Calculated properties

crystal; system; method; remark; Ec,int from the path's maximum slope, forward direction [MV/cm]; backward intrinsic coercive field (maximum-slope estimate from the switching path) [MV/cm]
polar orthorhombic (Pca21) HfO2 with Y on 12.5% of the cation sites and F on 6.25% of the anion sites; stress-free, one quasi-random Hf28Y4O60F4 cell, uniform polarization reversal through the tetragonal structure; DFT (LDA); "the same calculation in r2SCAN+rVV10 missed its lab check; real films switch at far lower fields"; 16.2; 13.7
polar orthorhombic (Pca21) HfO2 with Al on 6.25% of the cation sites, compensating vacancies on 1.56% of the O sites and uncompensated vacancies on 1.56% of the O sites; stress-free, one quasi-random Hf30Al2O62 cell, uniform polarization reversal through the tetragonal structure; DFT-r2SCAN; "the same calculation in r2SCAN+rVV10 missed its lab check; the tetragonal structure is distorted; real films switch at far lower fields"; 16.1; 5.8
wz-GaN with a cation-site Sc concentration of 50%; (0001) film at -2% biaxial strain, one quasi-random Ga24Sc24N48 cell, uniform polarization reversal through the layered hexagonal structure; DFT (LDA); "the same calculation in r2SCAN+rVV10 missed its lab check; real films switch at far lower fields"; 20.8; 20.6
Ge-doped polar orthorhombic ZrO2 (Pca2₁) with Ge on 6.25% of cation sites; (001) film at 0% biaxial strain, one quasi-random Zr30Ge2O64 cell, uniform polarization reversal through the tetragonal structure; DFT (LDA); "the same calculation in r2SCAN+rVV10 missed its lab check; real films switch at far lower fields"; 9.7; 7.5
Ga,F-codoped polar orthorhombic ZrO2 (Pca2₁) with Ga on 3.12% of cation sites and F on 1.56% of anion sites; stress-free, one quasi-random Zr31GaO63F cell, uniform polarization reversal with the polar and spacer layers swapping roles; r²SCAN+rVV10; "this method missed its lab check; another path to the same state is lower; real films switch at far lower fields"; 15.5; 13.4
Fe-substituted polar orthorhombic Hf0.5Zr0.5O2 with Fe on 12.5% of cation sites and 3.12% of the O sites vacant to compensate it; stress-free, one quasi-random Hf14Zr14Fe4O62 cell, uniform polarization reversal with oxygen crossing the cation planes, through Pbcm; r²SCAN+rVV10; "this method missed its lab check; includes an atom's hop to another site; an electronic state is unsure; real films switch at far lower fields"; 14.9; 12.6
polar orthorhombic (Pca2_1) Hf0.5Zr0.5O2, Y on 12.5% of cation sites, Ti on 6.25% of cation sites, compensating O vacancies on 3.12% of O sites; stress-free, one quasi-random Hf13Zr13Y4Ti2O62 cell, uniform polarization reversal with oxygen crossing the cation planes, through Pbcm; r²SCAN+rVV10; "this method missed its lab check; real films switch at far lower fields"; 16.0; 22.2
V-substituted orthorhombic Pca2_1 ZrO2 (V on 12.5% of cation sites) compensated by vacancies on 3.12% of cation sites; stress-free, one quasi-random Zr27V4O64 cell, uniform polarization reversal with the polar and spacer layers swapping roles; DFT-PBEsol; "the same calculation in r2SCAN+rVV10 missed its lab check; real films switch at far lower fields"; 10.0; 7.9
Y-substituted polar orthorhombic ZrO2 with Y on 6.25% of cation sites and 1.56% of the O sites vacant to compensate it; (001) film at -2% biaxial strain, one quasi-random Zr30Y2O63 cell, uniform polarization reversal with oxygen crossing the cation planes, through Pbcm; DFT (LDA); "the same calculation in r2SCAN+rVV10 missed its lab check; real films switch at far lower fields"; 17.6; 18.5
polar orthorhombic (Pca21) ZrO2 with Ce on 6.25% of the cation sites, with the dopants filling adjacent cation planes in turn, normal to the polar phase's b axis; stress-free, Zr30Ce2O64 cell, uniform polarization reversal with oxygen crossing the cation planes, through Pbcm; DFT (LDA); "the same calculation in r2SCAN+rVV10 missed its lab check; real films switch at far lower fields"; 14.0; 14.0
polar o-phase of ZrO2 (Pca2₁); (001) film at +1% biaxial strain, uniform polarization reversal with the polar and spacer layers swapping roles; r²SCAN+rVV10; "this method missed its lab check; real films switch at far lower fields"; 10.4; 10.4
polar orthorhombic (Pca21) HfO2 with Sr on 3.12% of the cation sites and compensating vacancies on 1.56% of the O sites; (111) film at -2% biaxial strain, one quasi-random Hf31SrO63 cell, uniform polarization reversal with oxygen crossing the cation planes, through Pbcm; r²SCAN+rVV10; "this method missed its lab check; real films switch at far lower fields"; 18.3; 20.9
wurtzite AlN with Zn on 8.33% of the cation sites and V on 4.17% of the cation sites; stress-free, one quasi-random Al42Zn4V2N48 cell, uniform polarization reversal through the layered hexagonal structure; DFT (LDA); "the same calculation in r2SCAN+rVV10 missed its lab check; real films switch at far lower fields"; 25.5; 25.3
polar orthorhombic (Pca21) Hf0.5Zr0.5O2 with Gd on 6.25% of the cation sites and compensating vacancies on 1.56% of the O sites; stress-free, one quasi-random Hf15Zr15Gd2O63 cell, uniform polarization reversal with the polar and spacer layers swapping roles; DFT (LDA); "the same calculation in r2SCAN+rVV10 missed its lab check; real films switch at far lower fields"; 9.7; 7.0
Mg-substituted polar orthorhombic HfO2 with Mg on 3.12% of cation sites and 1.56% of the O sites vacant to compensate it; (001) film at -2% biaxial strain, one quasi-random Hf31MgO63 cell, uniform polarization reversal through the tetragonal structure; DFT-r2SCAN; "the same calculation in r2SCAN+rVV10 missed its lab check; real films switch at far lower fields"; 16.5; 14.6
polar orthorhombic (Pca2_1) HfO2, Gd on 12.5% of cation sites, Ti on 6.25% of cation sites, compensating O vacancies on 3.12% of O sites; stress-free, one quasi-random Hf26Gd4Ti2O62 cell, uniform polarization reversal with the polar and spacer layers swapping roles; DFT (LDA); "the same calculation in r2SCAN+rVV10 missed its lab check; the polar phase is strongly distorted; real films switch at far lower fields"; 16.7; 2.4
In-substituted polar orthorhombic HfO2 with In on 12.5% of cation sites and 3.12% of the O sites vacant to compensate it; stress-free, one quasi-random Hf28In4O62 cell, uniform polarization reversal with oxygen crossing the cation planes, through Pbcm; r²SCAN+rVV10; "this method missed its lab check; real films switch at far lower fields"; 17.0; 17.0
wurtzite ZnO with Mg on 50% of the cation sites; (0001) film at -3% biaxial strain, one quasi-random Zn24Mg24O48 cell, uniform polarization reversal through the layered hexagonal structure; DFT-r2SCAN; "the same calculation in r2SCAN+rVV10 missed its lab check; real films switch at far lower fields"; 43.8; 43.6
Al,F-codoped polar orthorhombic Hf0.5Zr0.5O2 (Pca2₁) with Al on 3.12% of cation sites and F on 1.56% of anion sites; stress-free, one quasi-random Zr16Hf15AlO63F cell, uniform polarization reversal with oxygen crossing the cation planes, through Pbcm; DFT-r2SCAN; "the same calculation in r2SCAN+rVV10 missed its lab check; real films switch at far lower fields"; 14.4; 14.4
wz-GaN with a cation-site B concentration of 4.17%; (0001) film at +2% biaxial strain, one quasi-random Ga46B2N48 cell, uniform polarization reversal through the layered hexagonal structure; DFT-r2SCAN; "the same calculation in r2SCAN+rVV10 missed its lab check; real films switch at far lower fields"; 37.6; 37.8
polar orthorhombic (Pca21) HfO2 with 25% Zr on the cation sites, the dopants filling adjacent cation planes in turn, normal to the a axis; stress-free, Hf24Zr8O64 cell, uniform polarization reversal with oxygen crossing the cation planes, through Pbcm; r²SCAN+rVV10; "this method missed its lab check; real films switch at far lower fields"; 16.4; 16.5
Si-doped polar orthorhombic Hf0.5Zr0.5O2 (Pca2₁) with Si on 6.25% of cation sites; (111) film at -2% biaxial strain, one quasi-random Hf15Zr15Si2O64 cell, uniform polarization reversal through the tetragonal structure; DFT-PBEsol; "the same calculation in r2SCAN+rVV10 missed its lab check; the tetragonal structure is distorted; real films switch at far lower fields"; 16.6; 10.6
polar orthorhombic (Pca21) HfO2 with In on 6.25% of the cation sites and compensating vacancies on 1.56% of the O sites; stress-free, one quasi-random Hf30In2O63 cell, uniform polarization reversal through the tetragonal structure; r²SCAN+rVV10; "this method missed its lab check; real films switch at far lower fields"; 16.3; 16.6
wurtzite ZnO with Ca on 4.17% of the cation sites; stress-free, one quasi-random Zn46Ca2O48 cell, uniform polarization reversal through the layered hexagonal structure; r²SCAN+rVV10; "this method missed its lab check; real films switch at far lower fields"; 16.8; 16.8
polar orthorhombic (Pca21) Hf0.5Zr0.5O2 with La on 6.25% of the cation sites and compensating vacancies on 1.56% of the O sites; (111) film at -3% biaxial strain, one quasi-random Hf15Zr15La2O63 cell, uniform polarization reversal with the polar and spacer layers swapping roles; r²SCAN+rVV10; "this method missed its lab check; real films switch at far lower fields"; 6.4; 3.1
Ta,N-codoped polar orthorhombic HfO2 (Pca2₁) with Ta on 12.5% of cation sites and N on 6.25% of anion sites; stress-free, one quasi-random Hf28Ta4O60N4 cell, uniform polarization reversal through the tetragonal structure; DFT-r2SCAN; "the same calculation in r2SCAN+rVV10 missed its lab check; the tetragonal structure is distorted; real films switch at far lower fields"; 14.6; 16.1
Sc,F-codoped polar orthorhombic Hf0.5Zr0.5O2 (Pca2₁) with Sc on 6.25% of cation sites and F on 3.12% of anion sites; stress-free, one quasi-random Hf15Zr15Sc2O62F2 cell, uniform polarization reversal with oxygen crossing the cation planes, through Pbcm; DFT-PBEsol; "the same calculation in r2SCAN+rVV10 missed its lab check; real films switch at far lower fields"; 15.4; 15.4
wz-GaN with a cation-site Sc concentration of 33.3%; (0001) film at -1% biaxial strain, one quasi-random Ga32Sc16N48 cell, uniform polarization reversal through the layered hexagonal structure; r²SCAN+rVV10; "this method missed its lab check; real films switch at far lower fields"; 29.3; 29.3
Co-substituted polar orthorhombic HfO2 with Co on 6.25% of cation sites and 3.12% of the O sites vacant to compensate it; stress-free, one quasi-random Hf30Co2O62 cell, uniform polarization reversal through the tetragonal structure; r²SCAN+rVV10; "this method missed its lab check; real films switch at far lower fields"; 13.8; 9.8
polar orthorhombic (Pca21) ZrO2 with Ge on 3.12% of the cation sites and uncompensated vacancies on 1.56% of the O sites; stress-free, one quasi-random Zr31GeO63 cell, uniform polarization reversal through the tetragonal structure; DFT-PBEsol; "the same calculation in r2SCAN+rVV10 missed its lab check; real films switch at far lower fields"; 10.9; 5.4
wz-AlN:Ca,Zr with 4.17% Ca and 4.17% Zr as percentages of all cation sites; stress-free, one quasi-random Al44Ca2Zr2N48 cell, uniform polarization reversal through the layered hexagonal structure; DFT (LDA); "the same calculation in r2SCAN+rVV10 missed its lab check; real films switch at far lower fields"; 23.3; 23.1
wz-AlN:Ca,Ta with 16.7% Ca and 8.33% Ta as percentages of all cation sites; stress-free, one quasi-random Al36Ca8Ta4N48 cell, uniform polarization reversal through the layered hexagonal structure; r²SCAN+rVV10; "this method missed its lab check; real films switch at far lower fields"; 25.4; 22.8